According to r2SCAN meta-GGA, Sr12MgAg5 (Immm) has a local magnetic moment on Mg of 0.19 Bohr magnetons.

According to r2SCAN meta-GGA, NbFe2Pt8 (C2/m) has a local magnetic moment on Nb of -0.09 Bohr magnetons and a local magnetic moment on Fe of 3.45 Bohr magnetons.